| crystal | symmetry | system | theory | remark | result | observed |
|---|---|---|---|---|---|---|
| orthorhombic NaCd$_{4}$O$_{5}$ | Immm | - | r2SCAN+rVV10, for the best-conducting or the mean polarisation | - | energy of the lowest plasmon for the best-conducting or the mean polarisation 1.65 eV | - |
| cubic Cs$_{2}$LiIr(CN)$_{6}$ | Fm-3m | - | r²SCAN | - | bulk modulus 28 GPa | - |
| trigonal In$_{4}$Sb$_{2}$S$_{9}$ | P-3c1 | - | AMSET without the carriers' screening of phonons (r2SCAN's bands fitted to HSE06's, with spin-orbit coupling) | - | share of polar phonons in the pure crystal's scattering of electrons at 300 K 97 %; ratio of the best axis's peak power factor with electrons at 300 K by AMSET to the worst axis's at that doping 1.5; peak power factor with electrons at 300 K by AMSET along the best axis 14.5 μW/(cm K²); conductivity with 10¹⁹ electrons per cm³ at 300 K by AMSET 59 S/cm; mobility with 10¹⁹ electrons per cm³ at 300 K by AMSET 37 cm²/(V s) | - |
| AgMg2AlSe4 | I-42m | - | r2SCAN+rVV10 | - | lattice thermal conductivity along a at 300 K by the Boltzmann equation in r2SCAN 2.59 W/(m K); lattice thermal conductivity along b at 300 K by the Boltzmann equation in r2SCAN 2.59 W/(m K); lattice thermal conductivity along c at 300 K by the Boltzmann equation in r2SCAN 2.49 W/(m K); free path beyond which half of the heat is carried at 300 K by the Boltzmann equation in r2SCAN 58.2 nm; mean lattice thermal conductivity with one isotope of each element at 300 K by the Boltzmann equation in r2SCAN 2.59 W/(m K); share of the heat-carrying phonons' scattering that is by four-phonon collisions at 300 K by the Boltzmann equation in r2SCAN 26.0 % | - |
| AlTi$_{4}$N$_{3}$ MAX phase | - | - | r²SCAN | - | net magnetic moment 0.00 μB per atom | - |
| orthorhombic Tm$_{2}$AlS | Cmcm | - | Boltzmann equation in r2SCAN | without scattering by electrons; metallic, and in good metals electrons carry most of the heat; the lattice part leaves out scattering by electrons, so may be too high | ratio of the best direction's lattice thermal conductivity to the worst's at 300 K by the Boltzmann equation in r2SCAN 1.77; lattice thermal conductivity in its worst direction at 300 K by the Boltzmann equation in r2SCAN 5.71 W/(m K); mean lattice thermal conductivity in r2SCAN at 300 K 8.15 W/(m K) | - |
| InP | - | - | AMSET without the carriers' screening of phonons (r2SCAN's bands fitted to HSE06's, with spin-orbit coupling) | - | share of polar phonons in the pure crystal's scattering of holes at 600 K 89 %; ratio of the best axis's peak power factor with holes at 600 K by AMSET to the worst axis's at that doping 1.0; peak power factor with holes at 600 K by AMSET along the best axis 40.8 μW/(cm K²); conductivity with 10¹⁹ holes per cm³ at 600 K by AMSET 60 S/cm; mobility with 10¹⁹ holes per cm³ at 600 K by AMSET 38 cm²/(V s) | - |
| orthorhombic Ag$_{2}$SeO$_{4}$ | Fddd | - | HSE06 | - | calculated band gap 2.07 eV | - |
| rhombohedral LaTiN$_{2}$ | R-3m | - | r²SCAN | - | volume 13.0 Å³ per atom | - |
| tetragonal Na$_{2}$ZnSnS$_{4}$ | I-4 | temperature: 300 | Boltzmann equation in the hybrid HSE06 | - | mean lattice thermal conductivity at 300 K by the Boltzmann equation in HSE06 2.20 W/(m K); lattice thermal conductivity in its worst direction at 300 K by the Boltzmann equation in HSE06 2.01 W/(m K); ratio of the best direction's lattice thermal conductivity to the worst's at 300 K by the Boltzmann equation in HSE06 1.14; mean width of the phonons, as a share of their frequency, at 300 K by the Boltzmann equation in HSE06 3.87 %; share of the lattice thermal conductivity that is tunnelling between modes at 300 K by the Boltzmann equation in HSE06 9.63 % | - |
| monoclinic Ca$_{11}$Fe$_{2}$N$_{10}$ | Cm | - | HSE06 | without scattering by spins | lattice thermal conductivity along a at 300 K by the Boltzmann equation in HSE06 3.60 W/(m K); lattice thermal conductivity along b at 300 K by the Boltzmann equation in HSE06 2.50 W/(m K); lattice thermal conductivity along c at 300 K by the Boltzmann equation in HSE06 2.04 W/(m K); mean lattice thermal conductivity with one isotope of each element at 300 K by the Boltzmann equation in HSE06 2.72 W/(m K); lattice thermal conductivity in its best direction at 300 K by the Boltzmann equation in HSE06 3.61 W/(m K) | - |
| tetragonal Sc$_{5}$SbTe$_{4}$ | I4/m | - | vdW-DF3-opt2 | - | density 5.70 g/cm³; energy above competing phases 49 meV/atom; states at Fermi level 0.71 per eV per atom | - |
| orthorhombic Hf$_{3}$GaO | Cmcm | - | r²SCAN | - | net magnetic moment 0.00 μB per atom | - |
| monoclinic ordered Y$_{2}$Te$_{0.5}$S$_{2.5}$ | C2/m | - | r²SCAN | - | shear modulus 25 GPa; Young's modulus 63 GPa | - |
| orthorhombic Tb$_{3}$Ni$_{4}$Si$_{4}$ | Immm | - | r2SCAN with the coupling to phonons | - | Sommerfeld coefficient γ in r2SCAN, with any correction for spin-orbit coupling 25.77 mJ/(mol K²) | - |
| olivine-type Cd2GeO4 | Pnma | - | DD-RSH-CAM with spin-orbit coupling | - | calculated band gap 4.29 eV | band gap = 3.15 eV (indirect) |
| orthorhombic Zr$_{2}$CuGe$_{4}$ (010) | Cmcm | - | r2SCAN+rVV10 | - | surface energy 1.58 J/m² | - |
| orthorhombic BaSbO$_{2}$Cl | Cmcm | - | r2SCANh, of the electrons alone, at long wavelengths | - | birefringence 0.134; refractive index 1.912 | - |
| hexagonal BaZn(BO$_{3}$)F | P-6 | - | r²SCAN | - | formation energy -2.81 eV per atom | - |
| orthorhombic YMoO$_{3}$ | Pnma | - | r2SCAN+U | - | weak magnetisation μ0M 19.7 mT | - |
| WC-type HfS | P-6m2 | - | r²SCAN | - | strongest Raman line above 50 cm⁻¹ 316 cm⁻¹; highest vibration at Γ, without the longitudinal shift 316 cm⁻¹ | - |
| β-Al2TiO5 | Cmcm | - | HSE06 | - | calculated least direct gap 5.10 eV; density 3.74 g/cm³; energy above competing phases 18 meV/atom | density = 3.68 g/cm³ |
| Be4Te3Se | P-4m2 | - | strained cells' levels (r2SCAN, without spin-orbit coupling) | - | electrons' deformation potential 1.9 eV | - |
| monoclinic Rb$_{4}$Hf$_{3}$S$_{14}$ | C2/c | - | HSE06 | - | calculated least direct gap 2.87 eV | - |
| monoclinic LuMoO$_{4}$ | P2/c | temperature: 300 | Boltzmann equation in r2SCAN | - | mean width of the phonons, as a share of their frequency, at 300 K by the Boltzmann equation in r2SCAN 2.17 %; share of the lattice thermal conductivity that is tunnelling between modes at 300 K by the Boltzmann equation in r2SCAN 5.21 % | - |
| tetragonal SrLa$_{2}$Se$_{4}$ | I-42d | - | r²SCAN | - | lattice thermal conductivity along a at 300 K by the Boltzmann equation in r2SCAN 1.43 W/(m K); lattice thermal conductivity along b at 300 K by the Boltzmann equation in r2SCAN 1.43 W/(m K); lattice thermal conductivity along c at 300 K by the Boltzmann equation in r2SCAN 1.45 W/(m K); free path beyond which half of the heat is carried at 300 K by the Boltzmann equation in r2SCAN 11.1 nm; mean lattice thermal conductivity with one isotope of each element at 300 K by the Boltzmann equation in r2SCAN 1.45 W/(m K); share of the heat-carrying phonons' scattering that is by four-phonon collisions at 300 K by the Boltzmann equation in r2SCAN 7.3 % | - |
| tetragonal ordered GaSb$_{0.5}$As$_{0.5}$ (116) | I-42d | - | r²SCAN | - | surface energy 0.73 J/m² | - |
| orthorhombic CaPbTi$_{2}$O$_{6}$ | Amm2 | - | PBEsol | - | density 5.86 g/cm³; energy above competing phases 16 meV/atom | - |
| monoclinic Hf$_{5}$Ge$_{4}$ | P2$_{1}$/c | - | r²SCAN | - | density 11.76 g/cm³; cohesive energy 6.02 eV/atom; states at Fermi level 0.546 per eV per atom | - |
| monoclinic LaNb$_{3}$O$_{9}$ (31-1) | C2/m | - | r2SCAN+rVV10 | - | ionization potential 6.41 eV | - |
| Ge2SiSb3 | C2/m | (20-1) surface | r2SCAN+D4 | - | surface energy 0.14 J/m² | - |
| tetragonal AgGaTe$_{2}$ | I-42d | temperature: 300, bands: hse06, carriers: electrons, doping: 19 | phonons at Γ and the response to a field (r2SCAN+rVV10) | - | static permittivity, as AMSET was given it 12.0; polar phonon's effective energy 23 meV | - |